{"compound": "monoclinic Y3Sc2AlN6", "space_group": "Cm", "method": "r²SCAN", "cell parameter a [Å]": 14.65, "b [Å]": 3.256, "c-axis lattice parameter [Å]": 6.526, "lattice parameter β (conventional cell) [degrees]": 102.4}
{"compound": "Zn8S3Se3Te2", "space_group": "P3m1", "method": "HSE06", "calculated largest gap near E_F [eV]": 1.307, "calculated E_gap (HOMO-LUMO) [eV]": 1.307}
{"compound": "tetragonal V2CrCo", "space_group": "P4/mmm", "system": "Fe dopant on a Co site (Fe(Co)), 1 in 8", "method": "r²SCAN", "remark": "doubtful", "substitution energy E_sub [eV]": 0.3}
{"compound": "monoclinic InHBr", "space_group": "C2/m", "system": "(001) surface, 13.4 Å film", "method": "rev-vdW-DF2", "ionisation energy [eV]": 5.3}
{"compound": "monoclinic Al2BP3", "space_group": "Cm", "system": "neutral Al antisite on the P site (AlP) (site 2 of 6), 72-atom cell, from the pure elements", "method": "PBEsol", "defect formation energy [eV]": 2.6}
{"compound": "Chevrel phase CaMo6Se8", "system": "P dopant on a Se site (PSe) (next to 1 Ca and 3 Mo), 1 in 16", "method": "PBEsol", "substitution energy E_sub [eV]": 1.1}
{"compound": "tetragonal Ti2TaFe", "space_group": "P4/mmm", "method": "r2SCAN+rVV10", "formation energy [eV/atom]": -0.1}
{"compound": "orthorhombic Mg4SbAsN", "space_group": "Cmcm", "method": "r²SCAN", "electronic DOS in a window of about ±0.4 eV centered on the Fermi energy [states/eV per atom]": 0.419, "ΔH_mix relative to Mg4Sb2N (I4/mmm) and Mg4As2N (I4/mmm) [meV per atom]": 19.51}
{"compound": "tetragonal YZr2Ga9", "space_group": "P4/mmm", "system": "neutral interstitial C atom (C(i)), 24-atom cell, from the pure elements", "method": "PET-MAD-S 1.6 (machine-learned potential)", "defect formation energy [eV]": 1.8}
{"compound": "cubic Ca3Ir4Sn4", "space_group": "I-43m", "method": "PBEsol", "remark": "without LO-TO splitting", "highest phonon wavenumber at q = 0 (without LO–TO splitting) [cm⁻¹]": 267}
{"compound": "monoclinic ordered MoS0.5Se0.5Te", "space_group": "C2/m", "system": "nanosheet, 2 layers", "method": "HSE06+D3", "calculated direct gap E_g,dir [eV]": 1.738}
{"compound": "trigonal AuSb4Te7", "space_group": "P-3m1", "system": "Sn dopant on a Sb site (SnSb) (site 2 of 2), 1 in 12", "method": "vdW-DF2", "remark": "doubtful: the cells may differ in a second way, such as a distortion that only some of them made, so their differences needn't come from the stated change", "electronic DOS in a window of about ±0.4 eV centered on the Fermi energy [states/eV per atom]": 0.563}
{"compound": "orthorhombic ordered Hg0.25Zn0.75S0.25Te0.75", "space_group": "Amm2", "system": "neutral Zn antisite on the Hg site (ZnHg), 32-atom cell", "method": "evGW0@r2SCAN", "calculated largest gap near E_F [eV]": 1.036, "calculated E_gap (HOMO-LUMO) [eV]": 1.036}
{"compound": "Ti3FeRh2", "space_group": "P4/mmm", "system": "(110) surface, 8.2 Å film", "method": "PBEsol", "electron work function [eV]": 4.4}
{"compound": "tetragonal MoNi14Ga", "space_group": "P4/mmm", "method": "GAM", "electronic DOS in a window of about ±0.4 eV centered on the Fermi energy [states/eV per atom]": 1.288, "spin polarization ratio near the Fermi energy [%]": -55.22, "largest atomic spin magnetic moment [μB]": 0.809}
{"compound": "UNiAs2", "space_group": "P4/nmm", "system": "neutral As interstitial, 32-atom cell", "method": "PBEsol", "electronic DOS in a window of about ±0.4 eV centered on the Fermi energy [states/eV per atom]": 1.492, "total spin magnetic moment of the cell [μB]": 0.007, "largest atomic spin magnetic moment [μB]": 1.628}